| Crystal | System | Functional | Remark | Result |
|---|---|---|---|---|
| a (111) superlattice of rock-salt SrO and BaO | 3 and 1 cation planes in turn, stress-free, space group R-3m, pseudocubic axes a ≤ b ≤ c | DFT-PBEsol | not checked against measurements | lattice constant a 5.217 Å; lattice constant b 5.217 Å; lattice constant c 5.217 Å; volume per formula unit 35.49 Å³; largest deviation of a cell angle from 90° 0.2 degrees |
| zinc blende GaN with Dy on 4.17% of the cation sites | stress-free, one quasi-random Ga46Dy2N48 cell | DFT-r2SCAN | not checked against measurements | lattice constant a 4.531 Å |
| rock salt GaN with Mg on 6.25% of the cation sites and W on 2.08% of the cation sites | stress-free, one quasi-random Ga44Mg3WN48 cell | DFT-r2SCAN | not checked against measurements | lattice constant a 4.232 Å |
| rock salt Al0.75Sc0.25N with Zn on 4.17% of the cation sites and Si on 4.17% of the cation sites | stress-free, one quasi-random Al32Sc12Si2Zn2N48 cell | DFT-r2SCAN | not checked against measurements | lattice constant a 4.179 Å |
| polar orthorhombic (Pca21) HfO2 with Y on 12.5% of the cation sites and Mo on 6.25% of the cation sites | fully relaxed, single Hf26Y4Mo2O64 SQS | DFT-PBEsol | not checked against measurements | lattice constant a 5.269 Å; lattice constant b 5.053 Å; lattice constant c 5.073 Å |
| cubic zinc-blende AlN with 8.33% of the cations substituted by Li and 8.33% by P | fully relaxed, single Al40Li4P4N48 SQS | r²SCAN+rVV10 | not checked against measurements | lattice constant a 4.348 Å |
| ZnO in the NaCl (B1) structure containing 25% sodium and 25% yttrium on the metal sites | fully relaxed, single Zn24Na12Y12O48 SQS | DFT-r2SCAN | not checked against measurements | lattice constant a 4.550 Å |
| polar orthorhombic (Pca21) ZrO2 with Ho on 12.5% of the cation sites and compensating vacancies on 3.12% of the O sites | stress-free, one quasi-random Zr28Ho4O62 cell | r²SCAN+rVV10 | not checked against measurements; a more distorted form of the stress-free polar phase is lower | lattice constant a 5.284 Å; lattice constant b 5.100 Å; lattice constant c 5.152 Å |
| layered hexagonal AlN held planar, containing substitutional oxygen on 6.25% of anion sites compensated by vacancies on 2.08% of cation sites | clamped to the wurtzite phase's (0001) plane at 0% biaxial strain, Al47N45O3 cell | DFT (LDA) | not checked against measurements | lattice constant a 3.089 Å; lattice constant c 4.332 Å |
| zincblende Al0.67Sc0.33N with 2.08% of the cations replaced by Zn and 2.08% of the anions by O | fully relaxed, single Al31Sc16ZnN47O SQS | DFT-r2SCAN | not checked against measurements | lattice constant a 4.540 Å |
| (K, Ta) co-doped Ruddlesden-Popper Sr5Ti4O13 (1 K on Sr sites and 1 Ta on Ti sites per 2 formula units) | lowest-energy arrangement found, stress-free, space group C2, axes of the ideal Ruddlesden-Popper cell with a ≤ b | r²SCAN+rVV10 | not checked against measurements | lattice constant a 3.892 Å; lattice constant b 3.893 Å; lattice constant c 36.350 Å; volume per formula unit 275.37 Å³; mean bond angle at the anions that join octahedra 172.3 degrees |
| AlN with dual cation substitution by Mg (16.7%) and Si (16.7%) in the layered-hexagonal (h-BN-type) phase, layers held planar | epitaxially strained to the (0001) plane of the wurtzite phase at -2% biaxial strain, single Al32Mg8Si8N48 SQS | r²SCAN+rVV10 | not checked against measurements | lattice constant a 3.054 Å; lattice constant c 4.694 Å |